Calculations on W3GeSi5 (Fmm2) with LDA yield a density of states within about 0.4 eV of the Fermi energy of 0.153 states/eV per atom.
With PBE, we obtain for a (001) slab of C5Ta3V2 (Immm, No. 71) (film 23.0 angstroms in thickness) (remark: doubtful: it includes the strain energy of another functional's geometry) a surface energy per unit area of 3.54 J/m2.
Calculations on a 2D sheet of AlB3N4 with PBEsol yield an avg. NN distance r_NN of 1.497 Å, a z_max − z_min of the atomic positions of 0.000 Å, an a of 5.343 Å, a mean nearest-neighbour (NN) distance of boron for a coordination number of 3 of 1.491 Å and a mean nearest-neighbour (NN) distance of aluminum for a coordination number of 3 of 1.707 Å.
With r2SCAN, we obtain for a Bi atom occupying a Ge lattice site (Bi_Ge) in CGeSi2 (P3m1, No. 156) (substituted fraction x = 1/9) a density of states within about 0.4 eV of the Fermi energy of 0.253 states/eV per atom.
With PET-OMat-S (machine-learned potential), we obtain for Co4SiV (Pmc2_1, No. 26) a Debye temperature derived from elastic moduli of 508.6 K.
With PBE, we obtain for a (010) slab of NbP4Ta (Cm, No. 8) (film 9.7 angstroms in thickness) an electron work function of 4.32 eV.
With SevenNet-0 (machine-learned potential), we obtain for Hg substituting for In in InCu3O2 (R-3m) (1 in 4) a substitution energy of 0.77 eV.
With PBEsol, we obtain for a B atom occupying a C lattice site (B_C) in C2GeSi3 (I-4m2, No. 119) (substituted fraction x = 1/10) a substitution energy of -0.53 eV.